DFT results

At the transition-state theory on r2SCAN+rVV10 level, the reaction Hf(NMe2)4 → Hf(NMe2)3* + NMe2* (Hf(NMe2)4 = tetrakis(dimethylamido)hafnium) at a full inhibitor layer of ethanol (bound by EtOH → C2H5O* + ½ H2; 7.8 per nm²) on clean c-TaN(100), distorted (A = 1.54 nm², P = 10 Pa) (remark: not checked against measurements; a structure isn't fully relaxed; from a constrained structure, not a true saddle; its electronic state is in doubt; the final products' energy is unknown; the ideal slab's distortion is peculiar to this cell; the inhibitors move aside, over an unknown barrier; with estimated vibrations) shows a log10 of the net rate per site in s⁻¹ at 150 °C, ignoring competing reactions of -55.1, a log10 of the net rate per site in s⁻¹ at 250 °C, ignoring competing reactions of -45.9 and a log10 of the net rate per site in s⁻¹ at 350 °C, ignoring competing reactions of -39.6. At the transition-state theory on rev-vdW-DF2//r2SCAN+rVV10 level, Mo(CO)6 adsorbed on a full inhibitor layer of trimethoxy(phenyl)silane (bound by SiPh(OMe)3 + H* → SiC8H11O2* + CH4O; 1.8 per nm²), less one molecule per cell, on OH-terminated amorphous Al₂O₃ (7.2 OH nm⁻²) (surface cell area 1.11 nm²) (remark: not checked against measurements; one patch of a glass that a learned potential made; the slab has a lower form; with estimated vibrations) shows a kB T² d ln k_des/dT for molecular desorption at 250 °C of 0.61 eV, a base-10 logarithm of the rate constant for desorption of the intact molecule in s⁻¹ at 150 °C of 10.1, a base-10 logarithm of the rate constant for desorption of the intact molecule in s⁻¹ at 250 °C of 11.5 and a base-10 logarithm of the rate constant for desorption of the intact molecule in s⁻¹ at 350 °C of 12.4.